DFT (r2SCAN) gives Zr-doped In₂O₃ (Ia-3, 6.25% of In sites substituted, 1.9×10²¹ cm⁻³) (periodic array of neutral dopants, site beside 6 O, at the undoped r2SCAN lattice, site symmetry 2, no spin-orbit coupling) (remark: not checked against measurements; another form is close in energy, and other methods may prefer it) an E_F − E_CBM of 1.566 eV.

DFT (r2SCAN) predicts that La-substituted ZnO (P63mc, Zn-site dopant fraction 2.78%, dopant concentration 1.2×10²¹ cm⁻³) (periodic array of neutral dopants, at the undoped r2SCAN lattice, no spin-orbit coupling) (remark: not checked against measurements) has a Fermi energy measured from the bottom of the conduction band in the dopant-free host with as many added electrons and a uniform neutralizing background of 1.222 eV.

HSE06 on r²SCAN geometries gives R3m InGaZnO₄ with 11.1% of the Ga atoms replaced by Hf (1.4×10²¹ cm⁻³) (crystal with Ga and Zn in separate layers, periodic array of neutral dopants, at the undoped r2SCAN lattice, no spin-orbit coupling) (remark: not checked against measurements) a Fermi level position above the conduction band edge of the undoped host in the rigid-band approximation (RBA) at the same electron count of 1.329 eV and a rigid-band density of states at the Fermi level of the undoped host at the same electron concentration of 2e+21 per eV per cm³.

LAK on r²SCAN geometries gives Si₃Ge:P (space group P-4m2, 4.17% of Si sites, [P] = 1.5×10²¹ cm⁻³) (ordered alloy, periodic array of neutral dopants, site beside 4 Si, at the undoped r2SCAN lattice, site symmetry -42m, no spin-orbit coupling) (remark: not checked against measurements; another form is close in energy, and other methods may prefer it; the sampled k-points may miss some valleys) a Fermi energy measured from the bottom of the conduction band in the dopant-free host with as many added electrons and a uniform neutralizing background of 0.492 eV.

LAK on r²SCAN geometries predicts that Mo-substituted ZnO (P63mc, Zn-site dopant fraction 2.08%, dopant density 8.8×10²⁰ cm⁻³) (periodic array of neutral dopants, at the undoped r2SCAN lattice, no spin-orbit coupling) (remark: not checked against measurements) has a Fermi level position above the conduction band edge of the undoped host in the rigid-band approximation (RBA) at the same electron count of 1.437 eV and a rigid-band density of states at the Fermi level of the undoped host at the same electron concentration of 2.6e+21 per eV per cm³.

HSE06 on r²SCAN geometries predicts that R3m InGaZnO₄ with 11.1% of the Ga atoms replaced by Si (1.4×10²¹ cm⁻³) (crystal with Ga and Zn in separate layers, periodic array of neutral dopants, at the undoped r2SCAN lattice, no spin-orbit coupling) (remark: not checked against measurements) has an E_F − E_CBM of 1.359 eV.

HSE06 on r²SCAN geometries predicts that Si-site-doped SiGe (F-43m) with 8.7×10²⁰ Sb atoms per cm³ (3.7% of that sublattice) (ordered alloy, periodic array of neutral dopants, at the undoped r2SCAN lattice, no spin-orbit coupling) (remark: not checked against measurements) has a Fermi level position above the conduction band edge of the undoped host in the rigid-band approximation (RBA) at the same electron count of 0.269 eV and a rigid-band density of states at the Fermi level of the undoped host at the same electron concentration of 5.2e+21 per eV per cm³.

HSE06 on r²SCAN geometries predicts that Sb-doped SiGe (F-43m, 6.25% of Si sites substituted, 1.5×10²¹ cm⁻³) (ordered alloy, periodic array of neutral dopants, at the undoped r2SCAN lattice, no spin-orbit coupling) (remark: not checked against measurements; the sampled k-points may miss some valleys) has an E_F − E_CBM of 0.369 eV.

LAK on r²SCAN geometries gives F-43m 3C-SiC with 0.926% As occupancy of the Si site (4.5×10²⁰ cm⁻³) (periodic array of neutral dopants, at the undoped r2SCAN lattice, no spin-orbit coupling) (remark: not checked against measurements) an E_F − E_CBM of 0.292 eV.

HSE06 on r²SCAN geometries gives P-site-doped InP (F-43m) with 6.1×10²⁰ Te atoms per cm³ (3.12% of that sublattice) (periodic array of neutral dopants, at the undoped r2SCAN+rVV10 lattice, no spin-orbit coupling) (remark: not checked against measurements; the sampled k-points may miss some valleys) a Fermi energy measured from the bottom of the conduction band in the dopant-free host with as many added electrons and a uniform neutralizing background of 0.990 eV.

HSE06 on r²SCAN geometries gives F-43m 3C-SiC with 1.56% Bi occupancy of the Si site (7.6×10²⁰ cm⁻³) (periodic array of neutral dopants, at the undoped r2SCAN lattice, no spin-orbit coupling) (remark: not checked against measurements) a Fermi energy measured from the bottom of the conduction band in the dopant-free host with as many added electrons and a uniform neutralizing background of 0.436 eV.

TASK on r²SCAN geometries predicts that Sb-doped Si₃Ge (P-4m2, 2.08% of Ge sites substituted, 2.5×10²⁰ cm⁻³) (ordered alloy, periodic array of neutral dopants, at the undoped r2SCAN lattice, no spin-orbit coupling) (remark: not checked against measurements; the sampled k-points may miss some valleys) has a Fermi energy measured from the bottom of the conduction band in the dopant-free host with as many added electrons and a uniform neutralizing background of 0.299 eV.